First-principles data

Compound & Space group & System & Theory & Remark & Result \\
\hline
rhombohedral AlSe (aluminum monoselenide) & R-3m & - & r2SCAN+D3(BJ) & - & lowest zone-centre optic mode frequency (negative when imaginary) 67.01 cm-1; Tr(κ_L)/3 at room temperature 17.34 W/m·K; phonon thermal conductivity perpendicular to the c-axis at room temperature 24.99 W/m·K; lattice thermal conductivity parallel to c (300 K) 2.028 W/m·K; isotropic average of the lattice thermal conductivity tensor at room temperature in the absence of isotopic disorder 18.89 W/m·K \\
tetragonal ordered Sr0.5Ca0.5O & I41/amd & - & MACE-MPA-0 (machine-learned potential) & - & lowest zone-centre optic mode frequency (negative when imaginary) 138.1 cm-1 \\
tetragonal MnMoAl intermetallic & P4/nmm & - & r2SCAN meta-GGA & - & lowest zone-centre optic mode frequency (negative when imaginary) 131.5 cm-1 \\
cubic TiVCr4 intermetallic & F-43m & - & MACE-MPA-0 (machine-learned potential) & - & lowest zone-centre optic mode frequency (negative when imaginary) 164.3 cm-1 \\
hexagonal scandium niobium boride (ScNb2B6) & P6/mmm & - & PET-OMat-S (machine-learned potential) & - & lowest zone-centre optic mode frequency (negative when imaginary) 232.3 cm-1 \\
cubic MnIr3 intermetallic & Pm-3m & - & MACE-MPA-0 (machine-learned potential) & - & lowest zone-centre optic mode frequency (negative when imaginary) 117.9 cm-1 \\
monoclinic vanadium tungsten antimonide (VWSb4) & Cm & - & PET-OMAD-S (machine-learned potential) & - & lowest zone-centre optic mode frequency (negative when imaginary) 97.72 cm-1 \\
tetragonal AuCuIn4 intermetallic & P4/mmm & (110) biaxial strain, ε = +0.5% & PET-MAD-S 1.6 (machine-learned potential) & - & lowest zone-centre optic mode frequency (negative when imaginary) 55.79 cm-1 \\
Cd3ZnSe3Te & Cm & -0.75% uniaxial strain along [100] & DFT (PBEsol) & - & lowest zone-centre optic mode frequency (negative when imaginary) 28.20 cm-1 \\
monoclinic In4NP2As & Pm & - & PET-MAD-S 1.6 (machine-learned potential) & - & lowest zone-centre optic mode frequency (negative when imaginary) 52.35 cm-1 \\
rhombohedral BiCrO3 (bismuth chromite) & R-3c & - & PET-OMat-S (machine-learned potential) & not the ground state & lowest zone-centre optic mode frequency (negative when imaginary) -134.4 cm-1 \\
orthorhombic ordered Ga0.8Al0.2P0.8Sb0.2 & Imm2 & (001) biaxial strain, ε = -2% & HSE06 hybrid DFT & - & lowest zone-centre optic mode frequency (negative when imaginary) 65.77 cm-1 \\
rhombohedral RuCo2Ni2 intermetallic & R-3m & (0001) biaxial strain, ε = +1.6% & r2SCAN meta-GGA & - & lowest zone-centre optic mode frequency (negative when imaginary) 79.69 cm-1 \\
Pt5Pd & Cmmm & - & r2SCAN meta-GGA & - & lowest zone-centre optic mode frequency (negative when imaginary) 100.5 cm-1 \\
tetragonal VNi5 intermetallic & P4/mmm & - & MACE-MPA-0 (machine-learned potential) & - & lowest zone-centre optic mode frequency (negative when imaginary) 102.5 cm-1 \\
cubic AgSn2 intermetallic & Fm-3m & (111) biaxial strain, ε = -1.6% & PET-OMAD-S (machine-learned potential) & - & lowest zone-centre optic mode frequency (negative when imaginary) 89.28 cm-1 \\
InGa3As4 & Pmm2 & -1% biaxial strain in the (010) plane & r2SCAN meta-GGA & - & lowest zone-centre optic mode frequency (negative when imaginary) 57.89 cm-1 \\
Ba2CuAu & P63/mmc & +1.5% uniaxial strain along [1-100] & CHGNet 0.3.0 (machine-learned potential) & - & lowest zone-centre optic mode frequency (negative when imaginary) 11.29 cm-1 \\
rhombohedral TeS2 (tellurium disulfide) & R-3m & (0001) biaxial strain, ε = -3% & PET-OMAD-S+D3(BJ) (machine-learned potential) & doubtful: it relaxed to a cell whose proportions differ from the given one's by over 8% & lowest zone-centre optic mode frequency (negative when imaginary) 127.3 cm-1 \\
orthorhombic In2Al2NSb3 & Amm2 & - & HSE06 hybrid DFT & - & lowest zone-centre optic mode frequency (negative when imaginary) -60.87 cm-1 \\
rhombohedral ordered InP0.5As0.5 & R3m & (0001) biaxial strain, ε = +1% & DFT (PBEsol) & - & lowest zone-centre optic mode frequency (negative when imaginary) 36.72 cm-1 \\
trigonal ordered Sn0.25Ge0.75S & P3m1 & - & rVV10 & - & lowest zone-centre optic mode frequency (negative when imaginary) 64.76 cm-1 \\
rhombohedral SrCaPt3Zn intermetallic & R3m & at a pressure of 10 GPa & r2SCAN meta-GGA & - & lowest zone-centre optic mode frequency (negative when imaginary) 79.35 cm-1 \\
trigonal mercury beryllium zinc telluride (HgBeZnTe3) & P3m1 & - & r2SCAN meta-GGA & - & lowest zone-centre optic mode frequency (negative when imaginary) 26.51 cm-1; Tr(κ_L)/3 at room temperature 2.246 W/m·K; phonon thermal conductivity perpendicular to the c-axis at room temperature 2.682 W/m·K; lattice thermal conductivity parallel to c (300 K) 1.373 W/m·K; isotropic average of the lattice thermal conductivity tensor at room temperature in the absence of isotopic disorder 2.297 W/m·K \\
L12 TiCo3 & Pm-3m & (110) biaxial strain, ε = +1.2% & MEAM (force field) & - & lowest zone-centre optic mode frequency (negative when imaginary) 167.8 cm-1 \\
rhombohedral CdBe3SeTe3 & R3m & at a pressure of 2 GPa & r2SCAN meta-GGA & - & lowest zone-centre optic mode frequency (negative when imaginary) 37.10 cm-1; average high-frequency dielectric constant 6.812; orientationally averaged refractive index in the long-wavelength limit 2.610; signed birefringence (n_ε − n_ω) 0.062 \\
monoclinic CuAgHgSnSe2Te2 & C2 & (010) biaxial strain, ε = -0.8% & r2SCAN meta-GGA & - & lowest zone-centre optic mode frequency (negative when imaginary) 20.97 cm-1 \\
trigonal rubidium lithium zinc fluoride (RbLiZnF6) & P312 & +1.5% strain along [0001], no Poisson relaxation & HSE06 hybrid DFT & - & lowest zone-centre optic mode frequency (negative when imaginary) -439.7 cm-1 \\
In3Ga3SSe5 & Cm & - & rVV10 & - & lowest zone-centre optic mode frequency (negative when imaginary) 42.54 cm-1 \\
tetragonal CsSrH2F & P4/mmm & in the unit cell of CsCaH2F & SOGGA & - & lowest zone-centre optic mode frequency (negative when imaginary) -78.07 cm-1; average high-frequency dielectric constant 3.408; orientationally averaged refractive index in the long-wavelength limit 1.846; signed birefringence (n_ε − n_ω) 0.005 \\
orthorhombic ordered Mg0.6Zn0.2Cd0.2 & Imm2 & at a pressure of 0.5 GPa & r2SCAN meta-GGA & - & lowest zone-centre optic mode frequency (negative when imaginary) 38.30 cm-1 \\
monoclinic RuSe2 (ruthenium diselenide) & C2/m & - & rVV10 & - & lowest zone-centre optic mode frequency (negative when imaginary) 97.52 cm-1 \\